First-principles data

1. Fe2CuGe2 in Pmma: r²SCAN crystal density 7.88 g/cm³, E_hull (compound itself excluded from the hull) 52 meV/atom, atomization energy per atom 4.19 eV atom⁻¹, electronic density of states at the Fermi level N(E_F) 0.28 per eV per atom
2. Rb2NaMnF6 in I4/mmm: HSE calculated band-gap energy 3.61 eV